Computed values

Q: What does B3LYP-D4/C-PCM give for the aqueous cleavage of the Ta-O bond of TaO(OH)2-OTaO(OH)2 (a cluster model of Ta2O5) by HCl (3 further explicit waters, etchant at 1 mol/L, its parts already together, a path on which the metal first binds the new group) (remark: this method missed its lab check; rough, as its top isn't a saddle; the metal has fewer neighbors than in many solids, so may react far more easily than its film; the metal may hold too few waters; ωB97M-V's barriers on metals are below measured ones; forms with a further bridge, which can be much lower, were left out)?
A: The ΔG at 25 °C from the lower to the upper of the two points defining the ωB97M-V barrier is 39.8 kJ mol⁻¹.